{"compound": "Hg5S3Te2", "space_group": "I-4m2", "method": "r2SCAN meta-GGA", "remark": "doubtful: it includes the strain energy of another functional's geometry", "ΔHf [eV per atom]": -0.17}
{"compound": "Co2ZrSnH6", "space_group": "Amm2", "system": "-1.6% biaxial strain in the (001) plane", "method": "PET-OMat-S (machine-learned potential)", "volume per atom [A^3/atom]": 8.6}
{"compound": "BaZnSe2", "space_group": "P3m1", "system": "at 1.5 GPa", "method": "PBEsol+D3", "volume per atom [A^3/atom]": 29.9}
{"compound": "AuGa2AlP4", "space_group": "Pm", "method": "PET-OMat-S (machine-learned potential)", "min. optical phonon freq. at Γ (imag. as negative) [cm-1]": 61.21}
{"compound": "Au2ZnGeS4", "space_group": "I-42m", "system": "at 3 GPa", "method": "DFT (PBEsol)", "remark": "doubtful", "lattice parameter c [angstrom]": 11.54}
{"compound": "W3MoS6Te2", "space_group": "Pm", "system": "+1.5% biaxial strain in the (001) plane", "method": "PBE+D3(BJ)", "electron band mass [m0]": 0.65}
{"compound": "HfTi3O8", "space_group": "P2", "system": "+1.5% biaxial strain in the (001) plane", "method": "PET-OMAD-S (machine-learned potential)", "ΔE vs. the undeformed cell [meV/atom]": 4.796, "average of the two in-plane principal stresses (tension taken as positive) [GPa]": 4.681}
{"compound": "Lu2YN3", "space_group": "Immm", "method": "r2SCAN meta-GGA", "bulk modulus B [GPa]": 180}
{"compound": "RbAu (rubidium auride)", "space_group": "Pm-3m", "method": "r2SCAN meta-GGA", "calculated Eg^dir [eV]": 1.927}
{"compound": "face-centered cubic cobalt", "method": "DFT (PBE)", "magnetic moment per atom [μ_B/atom]": 1.66, "experimental value": "saturation moment per atom = 1.7 μB (fcc, approximate value)"}
{"compound": "wurtzite aluminum nitride", "system": "+1% uniaxial strain along [1-100]", "method": "DFT (PBEsol)", "min. optical phonon freq. at Γ (imag. as negative) [cm-1]": 235.3, "mean high-frequency relative permittivity": 4.573, "experimental value": "unstrained AlN (P63mc): electronic permittivity = 4.6"}
{"compound": "FeCo2Ni", "space_group": "P4/mmm", "system": "+0.5% biaxial strain in the (100) plane", "method": "EAM (force field)", "ΔE vs. the undeformed cell [meV/atom]": 0.127, "average of the two in-plane principal stresses (tension taken as positive) [GPa]": 0.523}